DFT results

With r²SCAN, we obtain for Pt₂Sr₃O₆ (space group C2/c, monoclinic) a G of 48.0 GPa, an E-modulus of 126 GPa, a Poisson's ratio of 0.31, a density of 7.83 g/cm^3, a modulus of hydrostatic compression of 108 GPa and a universal elastic anisotropy (AU) of 0.32.
With r²SCAN+U shifted to the HSE06 gap, we obtain for KVC₂O₆ (space group P1̄, triclinic) a principal refractive index at 589 nm (axis inclined 33° to c) of 1.56, a n (λ = 589 nm, E at 26° to b) of 1.77 and a refractive index n at 6° from [100] (λ = 589 nm) of 1.83.
Calculations on AuSbOSe (space group P2₁, monoclinic) with r²SCAN yield a computed bandgap energy of 1.80 eV.
With r²SCAN+rVV10, we obtain for Tl2CdGeTe4 (space group I-42m) a centre of gravity of the occupied Ge 4s states with respect to the top of the valence band of -9.30 eV, a germanium 4p occupation number per atom of 2.5, a tellurium 5s occupation number per atom of 1.8, a centre of gravity of the occupied Te 5s states with respect to the top of the valence band of -10.84 eV, a tellurium 5p occupation number per atom of 4.4 and a centre of gravity of the occupied Te 5p states with respect to the top of the valence band of -2.22 eV.
Calculations on Ag₇Pd (space group Fm3̄m, cubic) with r²SCAN yield a G of 35.0 GPa, an E-modulus of 95.0 GPa, a Poisson's ratio of 0.36, a density of 10.6 g/cm^3, a modulus of hydrostatic compression of 113 GPa and a universal elastic anisotropy (AU) of 1.2.
Calculations on Ba5Al5Sn (space group P-6m2) with r²SCAN yield a ρλ product along the least favorable axis of 58.8 ×10⁻¹⁶ Ω m².
With r²SCAN+rVV10, we obtain for Tl5Ag3(P2S6)2 (space group C2/c) a sulfur 3p occupation number per atom of 4.6 and a centre of gravity of the occupied S 3p states with respect to the top of the valence band of -2.93 eV.
Calculations on Nb₃Sc₂MgN₆ (space group C2/m, monoclinic) with r²SCAN yield a shortest Nb–N bond length of 2.09 Å, a shortest Sc–N bond length of 2.17 Å and a shortest Mg–N bond length of 2.18 Å.
With r²SCAN+U shifted to the HSE06 gap, we obtain for SrMn₃O₁₃P₃ (space group P2₁/m, monoclinic) a refractive index n at 22° from [100] (λ = 589 nm) of 1.78, a principal refractive index at 589 nm (axis inclined 29° to c) of 2.01 and an index of refraction along b at a wavelength of 589 nm of 2.01.
With HSE06, we obtain for C₆H₁₈N₂O₆P₂ (space group P2₁/c, monoclinic) a computed direct band gap of 7.47 eV and a computed band gap with SOC of 7.45 eV.
Calculations on NbCsB₂O₆ (space group Pmn2₁, orthorhombic) with r²SCAN yield an average net Bader charge per Cs atom of 0.91 e, an average net Bader charge per Nb atom of 2.93 e, an average net Bader charge per B atom of 2.42 e and an average net Bader charge per O atom of -1.45 e.
Calculations on InScZnSe₃ (space group P2₁/m, monoclinic) with HSE06 yield a computed direct band gap of 1.91 eV and a computed band gap with SOC of 1.39 eV.